MnP-type PtSi, palladium atom occupying a platinum lattice site (Pd_{Pt}), 25% Pd-doped, under -2% (001) epitaxial strain
functional: DFT (PBEsol)
average DOS within approximately ±0.4 eV of the Fermi level: 0.258 states/eV per atom

PdNiSi4 [R-3m]
functional: DFT (PBE)
average DOS within approximately ±0.4 eV of the Fermi level: 0.315 states/eV per atom

tetragonal GeAs, neutral germanium interstitial (Geᵢ), 32 atoms per supercell
functional: DFT (PBEsol)
average DOS within approximately ±0.4 eV of the Fermi level: 0.306 states/eV per atom

SrTiSi₂ [Pmc2₁, #26], neutral silicon monovacancy (V_{Si}) (4-fold site), 32 atoms per supercell
functional: DFT (PBEsol)
average DOS within approximately ±0.4 eV of the Fermi level: 0.843 states/eV per atom